Within r²SCAN+rVV10, a free-standing (001) film of 6 cation layers cut from polar orthorhombic (Pca21) Hf0.5Zr0.5O2 (polar axis c, Hf and Zr in alternate planes, 1×2 cell, with 1 × (O²⁻ added on the positive face and O²⁻ taken off on the negative face) per 53 Å² cell) (remark: not checked against measurements; it may have no barrier to the lower form; only metastable) is found to have an effective coordination number (ECN) in cation layer 1, counting from the positively polarised face of 4.8, an effective coordination number (ECN) in cation layer 2, counting from the positively polarised face of 6.6, an effective coordination number (ECN) in cation layer 3, counting from the positively polarised face of 6.9, an effective coordination number (ECN) in cation layer 4, counting from the positively polarised face of 6.7, an effective coordination number (ECN) in cation layer 5, counting from the positively polarised face of 6.3 and an effective coordination number (ECN) in cation layer 6, counting from the positively polarised face of 4.8.

a vacuum-separated HfO2 (001) slab containing 6 cation planes and constructed from the tetragonal structure (space group P42/nmc) ((a, b, c) = (3.6, 3.6, 5.2) Å for indexing, 2:1 F-for-O exchange on both faces, 2 O replaced per face per 25 Å² cell) was studied in r²SCAN+rVV10 (remark: not checked against measurements; it may have no barrier to the lower form; only metastable), where its ECoN in cation layer 1 from the surface (mean of both sides) equals 6.6, its ECoN in cation layer 2 from the surface (mean of both sides) equals 7.2 and its ECoN in cation layer 3 from the surface (mean of both sides) equals 7.1.

a substrate-free ZrO2 film with a thickness of 8 cation layers, cut parallel to the (011) plane of the polar Pca21 crystal (polar c axis, 1×2 supercell, 3 F⁻ adsorbed on the positive surface and as many O replaced by F on the negative surface per 76 Å² cell) was studied in r²SCAN+rVV10 (remark: not checked against measurements; it may have no barrier to the lower form; only metastable), where its effective coordination number (ECN) in cation layer 1, counting from the positively polarised face equals 5.5, its effective coordination number (ECN) in cation layer 2, counting from the positively polarised face equals 6.7, its effective coordination number (ECN) in cation layer 3, counting from the positively polarised face equals 6.8, its effective coordination number (ECN) in cation layer 4, counting from the positively polarised face equals 6.9, its effective coordination number (ECN) in cation layer 5, counting from the positively polarised face equals 6.8 and its effective coordination number (ECN) in cation layer 6, counting from the positively polarised face equals 6.5.